Calculated properties

Ti3Se4 (C2/m, monoclinic) | r2SCAN+rVV10 | calculated density: 5.50 g/cc | E_hull (compound itself excluded from the hull): -16 meV/atom | cohesive energy E_c: 5.02 eV/atom | D(E_F): 0.44 per eV per atom
Zr32C31S (Pm-3m, cubic), without spin polarization | DFT-r2SCAN | calculated density: 6.52 g/cc | cohesive energy E_c: 7.60 eV/atom | D(E_F): 0.147 per eV per atom
Y8As3S4 (C2/m, monoclinic) | DFT-r2SCAN | calculated density: 4.95 g/cc | E_hull (compound itself excluded from the hull): 21 meV/atom | cohesive energy E_c: 5.50 eV/atom | D(E_F): 0.36 per eV per atom
NiIrO4 (Cmmm, orthorhombic) | DFT-r2SCAN | calculated density: 8.59 g/cc | E_hull (compound itself excluded from the hull): 3 meV/atom | cohesive energy E_c: 4.82 eV/atom | D(E_F): 0.26 per eV per atom
Hf2Mn (Fd-3m, cubic) | DFT-r2SCAN | calculated density: 11.91 g/cc | E_hull (compound itself excluded from the hull): 37 meV/atom | cohesive energy E_c: 5.38 eV/atom | D(E_F): 0.71 per eV per atom
TiGe (P213, cubic) | DFT-r2SCAN | calculated density: 6.15 g/cc | E_hull (compound itself excluded from the hull): 199 meV/atom | cohesive energy E_c: 4.75 eV/atom | D(E_F): 0.91 per eV per atom [experiment: TiGe (orthorhombic, Pmm2): density 5.86 g/cm³]
Ag16Hg8Ge7TcO32 (P2, monoclinic) | DFT-r2SCAN | calculated density: 7.61 g/cc | E_hull (compound itself excluded from the hull): 85 meV/atom | cohesive energy E_c: 3.50 eV/atom | D(E_F): 0.06 per eV per atom
β-zirconium nitride chloride | r2SCAN+rVV10 | calculated density: 4.50 g/cc | E_hull (compound itself excluded from the hull): -194 meV/atom | cohesive energy E_c: 6.22 eV/atom
Sr5Mo2N7 (P-1, triclinic) | DFT-r2SCAN | calculated density: 4.84 g/cc | E_hull (compound itself excluded from the hull): -12 meV/atom | cohesive energy E_c: 4.95 eV/atom
RbScSnO4 (Pm, monoclinic) | DFT-r2SCAN | calculated density: 4.46 g/cc | E_hull (compound itself excluded from the hull): 39 meV/atom | cohesive energy E_c: 5.28 eV/atom
Na2Zn(PO4)(OH) (P21/c) | DFT-r2SCAN | calculated density: 3.16 g/cc | E_hull (compound itself excluded from the hull): -8 meV/atom | cohesive energy E_c: 4.44 eV/atom
MnGe2Se4 (Cm, monoclinic) | r2SCAN+rVV10 | calculated density: 5.45 g/cc | E_hull (compound itself excluded from the hull): 57 meV/atom | cohesive energy E_c: 3.61 eV/atom | D(E_F): 0.28 per eV per atom